Calculated properties

monoclinic Rb5InS4 (P21/m); r2SCAN+rVV10; occupied S 3p band centre relative to the VBM -0.68 eV
K2TlGaI4 (P2/m); r2SCAN+rVV10; occupied Ga 4s band centre relative to the VBM -3.11 eV; Ga 4p orbital occupancy per atom 1.0; I 5p orbital occupancy per atom 5.5; occupied I 5p band centre relative to the VBM -1.36 eV
monoclinic Tl3La2NpTe6 (C2/m); r2SCAN+rVV10; occupied Te 5p band centre relative to the VBM -2.13 eV
CsKSiSe3 (C2/m); r2SCAN+rVV10; occupied Se 4p band centre relative to the VBM -1.57 eV
RbNa2BiI6 (R3); r2SCAN+rVV10; occupied I 5p band centre relative to the VBM -0.96 eV
monoclinic ordered Cs0.5Rb1.5NpS3 (C2/m); r2SCAN+rVV10; occupied Np 5f band centre relative to the VBM -0.82 eV; S 3p orbital occupancy per atom 4.8; occupied S 3p band centre relative to the VBM -1.77 eV
orthorhombic FrAgPuSe3 (Cmcm); r2SCAN+rVV10; occupied Se 4p band centre relative to the VBM -2.09 eV
Cs2NaPuCl6 (I4/m); r2SCAN+U; occupied Cl 3p band centre relative to the VBM -2.71 eV
monoclinic TlIBr4 (C2/c); r2SCAN+rVV10; occupied Br 4p band centre relative to the VBM -1.98 eV
monoclinic MnSbTe2I (C2/m); r2SCAN+rVV10; occupied Te 5s band centre relative to the VBM -11.06 eV; Te 5p orbital occupancy per atom 4.4; occupied Te 5p band centre relative to the VBM -2.63 eV; I 5p orbital occupancy per atom 5.5; occupied I 5p band centre relative to the VBM -2.38 eV
defect stannite ZnIn2Se4 (I-42m); r2SCAN+rVV10; occupied Se 4p band centre relative to the VBM -2.18 eV
orthorhombic Ag2AuPS4 (Fmm2); r2SCAN; occupied S 3p band centre relative to the VBM -3.52 eV